PET-OMAD-S (machine-learned potential) run on LaY in P4/mmm (remark: doubtful: the cell and its end members may not have kept one structure) finished: ΔE_mix vs. Fm-3m La and Fm-3m Y = 67.00 meV atom⁻¹